Simulation summary

Calculations on HgZnTe2 [Pmn21] with r2SCAN+rVV10 yield a first-order pressure coefficient of the electronic gap of 71.9 meV/GPa, a theoretical volume deformation potential of the band gap a_V of -3.38 eV, a theoretical V(∂E_g^dir/∂V) of -3.38 eV and a bulk modulus under hydrostatic loading of 47.1 GPa.